| Compound | Space group | System | Method | Result |
|---|---|---|---|---|
| TaW5Mo2 | Pbam | neutral W-site vacancy (site 1 of 3), 32-atom cell | MS-B86bl | density of states within about 0.4 eV of the Fermi energy 0.546 states/eV per atom |
| omega-tungsten diboride | - | Co replacing W, 1 in 16 | HSE06 | density of states within about 0.4 eV of the Fermi energy 0.220 states/eV per atom |
| Zr3GeSi | C2/m | Sn replacing Si, 1 in 6 | PBEsol | density of states within about 0.4 eV of the Fermi energy 0.702 states/eV per atom |
| Mo3S3Br | R-3 | - | r2SCAN | density of states within about 0.4 eV of the Fermi energy 0.568 states/eV per atom |
| Ti3Ni | Pm-3n | Mo replacing Ti, 1 in 24 | HISS | density of states within about 0.4 eV of the Fermi energy 0.714 states/eV per atom |
| Mn3Cu3Se8 | R-3m | - | r2SCAN | density of states within about 0.4 eV of the Fermi energy 0.442 states/eV per atom; spin polarization near the Fermi level 38.97 %; max. atomic spin moment m_s 3.345 μB |
| RuRhNi2Al4 | P4/mmm | - | HISS | density of states within about 0.4 eV of the Fermi energy 0.283 states/eV per atom |
| HfZrSnN | P-6m2 | neutral Zr interstitial, 32-atom cell | MS1 | density of states within about 0.4 eV of the Fermi energy 0.430 states/eV per atom |
| In2FeCo9N3 | P-3m1 | - | N12 | density of states within about 0.4 eV of the Fermi energy 0.872 states/eV per atom; spin polarization near the Fermi level -49.47 %; max. atomic spin moment m_s 3.005 μB |
| TiRuAgAl | I-4m2 | - | r2SCAN+SOC | density of states within about 0.4 eV of the Fermi energy 0.696 states/eV per atom |
| YRu2Ga2B | P4/mmm | Au replacing Ru, 1 in 8 | PBEsol | density of states within about 0.4 eV of the Fermi energy 0.407 states/eV per atom |
| Zr8C4N3O | R-3m | neutral C vacancy (site 2 of 2), 32-atom cell | MVS | density of states within about 0.4 eV of the Fermi energy 0.275 states/eV per atom |
| Fe2Co2Al7 | C2/m | - | MS1 | density of states within about 0.4 eV of the Fermi energy 0.306 states/eV per atom; spin polarization near the Fermi level 22.20 %; max. atomic spin moment m_s 1.118 μB |
| Ba2CuO3 | Immm | Se substituting for O (next to 1 Cu), 1 in 15 | LDA | density of states within about 0.4 eV of the Fermi energy 0.140 states/eV per atom |
| InGa4P2Sb3 | Cm | S replacing Sb (next to 2 Ga and 2 In), 1 in 9 | PBEsol | density of states within about 0.4 eV of the Fermi energy 0.169 states/eV per atom |
| Ba3MgO | Pm-3m | - | r2SCAN+rVV10 | density of states within about 0.4 eV of the Fermi energy 0.867 states/eV per atom |
| TaS2 | - | N substituting for S in a sheet, 12.5% N | LDA (VWN) | density of states within about 0.4 eV of the Fermi energy 0.409 states/eV per atom |
| Ba2IrO6 | Fm-3m | neutral Ba-site vacancy, 72-atom cell | r2SCAN+SOC | density of states within about 0.4 eV of the Fermi energy 0.497 states/eV per atom |
| YNpSb2 | P4/mmm | Nb replacing Np, 1 in 8 | r2SCAN | density of states within about 0.4 eV of the Fermi energy 0.376 states/eV per atom; spin polarization near the Fermi level 71.38 %; max. atomic spin moment m_s 3.820 μB |
| BaIr2Ga9 | P6/mmm | Pt substituting for Ir, 1 in 4 | HSE06 | density of states within about 0.4 eV of the Fermi energy 0.123 states/eV per atom |
| Ga5Al3N6P2 | Cm | Ge replacing P (next to 3 Al and 1 Ga), 1 in 4 | HISS | density of states within about 0.4 eV of the Fermi energy 0.017 states/eV per atom |
| full-Heusler MnCo2Al | - | Ti replacing Mn, 1 in 8 | PBEsol | density of states within about 0.4 eV of the Fermi energy 0.591 states/eV per atom; spin polarization near the Fermi level 72.10 %; net spin magnetization integrated over the cell 29.03 μB; max. atomic spin moment m_s 2.667 μB |
| TaNb14Rh | P4/mmm | neutral Nb-site vacancy (site 1 of 5), 32-atom cell | SOGGA | density of states within about 0.4 eV of the Fermi energy 1.174 states/eV per atom |
| Ag2Al | P-62m | - | r2SCAN+rVV10 | density of states within about 0.4 eV of the Fermi energy 0.250 states/eV per atom |
| NiAg2Al4 | I4mm | neutral Al-site vacancy (next to 4 Ni), 35-atom cell | r2SCAN | density of states within about 0.4 eV of the Fermi energy 0.380 states/eV per atom |
| La2Cu2P3 | P-1 | neutral La-site vacancy (10-fold site), 28-atom cell | MS1 | density of states within about 0.4 eV of the Fermi energy 0.425 states/eV per atom |
| CdSn4Te5 | I4/mmm | neutral Te-site vacancy (next to 1 Cd and 5 Sn), 50-atom cell | r2SCAN | density of states within about 0.4 eV of the Fermi energy 0.170 states/eV per atom |
| RuCoNi2Al4 | P4/mmm | neutral Ni-on-Co antisite, 32-atom cell | r2SCAN | density of states within about 0.4 eV of the Fermi energy 0.304 states/eV per atom; spin polarization near the Fermi level 2.39 %; net spin magnetization integrated over the cell 4.294 μB; max. atomic spin moment m_s 1.183 μB |
| CaIn2SnTe4 | P2/m | Pb replacing In (site 2 of 2), 1 in 8 | PBEsol | density of states within about 0.4 eV of the Fermi energy 0.399 states/eV per atom |
| In4NAs3 | Amm2 | P replacing As (site 1 of 2), 1 in 12 | r2SCAN | density of states within about 0.4 eV of the Fermi energy 0.146 states/eV per atom |
| HfTiSi | P31m | neutral Si-site vacancy (next to 6 Hf and 3 Ti), 27-atom cell | PBEsol | density of states within about 0.4 eV of the Fermi energy 0.736 states/eV per atom |
| SrHfSb2 | R-3m | - | revTPSS | density of states within about 0.4 eV of the Fermi energy 0.253 states/eV per atom |